Calculated properties

## a single V adatom on Mo(110)
GGA-PBEsol results
remark: the same calculation in r2SCAN+rVV10 missed its lab check on metal adatoms; functionals disagree on its spin
adsorption energy from the free atom (negative if bound): -5.085 eV

## isolated Au(ads) on biaxially strained Ir(111) (ε = −3%, compressive)
GGA-PBEsol results
remark: the same calculation in r2SCAN+rVV10 missed its lab check on metal adatoms
adsorption energy from the free atom (negative if bound): -3.201 eV

## isolated W atom adsorbed on Ru(0001) covered by two pseudomorphic Pd overlayers
r2SCAN+rVV10 results
remark: this method missed its lab check on metal adatoms; the added element's arrangement is assumed
adsorption energy from the free atom (negative if bound): -4.735 eV

## lone Al adatom on an octahedrally coordinated (1T) HfS₂ monolayer
rev-vdW-DF2 results
remark: the same calculation in r2SCAN+rVV10 missed its lab check on metal adatoms
adsorption energy from the free atom (negative if bound): -2.537 eV

## isolated H adatom on the bare InAs(110) surface
HSE06+D3(BJ)//r2SCAN+rVV10 results
remark: not checked against measurements
adsorption energy from the free atom (negative if bound): -1.715 eV

## single Mo adatom on Al(111) with 0.25 ML Ti substituted into the top layer
RPBE results
remark: the same calculation in r2SCAN+rVV10 missed its lab check on metal adatoms; the added element's arrangement is assumed
adsorption energy from the free atom (negative if bound): -2.709 eV

## F adatom on Rh(111)
r2SCAN+rVV10 results
remark: not checked against measurements; the slab's magnetism may be an artefact
adsorption energy from the free atom (negative if bound): -3.730 eV

## Zr adatom on W(211)
r2SCAN+rVV10 results
remark: this method missed its lab check on metal adatoms; the program warned about an electronic state; the slab's magnetism may be an artefact
adsorption energy from the free atom (negative if bound): -6.960 eV

## lone Ru adatom on an octahedrally coordinated (1T) PtS₂ monolayer
rev-vdW-DF2 results
remark: the same calculation in r2SCAN+rVV10 missed its lab check on metal adatoms; the adatom is metastable, as it's lower once it enters or rearranges the surface; functionals disagree on its spin
adsorption energy from the free atom (negative if bound): -3.851 eV

## isolated Zr adatom on clean anatase TiO₂(101)
GGA-PBEsol results
remark: the same calculation in r2SCAN+rVV10 missed its lab check on metal adatoms; the adatom is metastable, as it's lower once it enters or rearranges the surface
adsorption energy from the free atom (negative if bound): -7.054 eV

## a single Cr adatom on 4H-SiC(0001), with one H on each top Si atom
rev-vdW-DF2 results
remark: the same calculation in r2SCAN+rVV10 missed its lab check on metal adatoms
adsorption energy from the free atom (negative if bound): -0.379 eV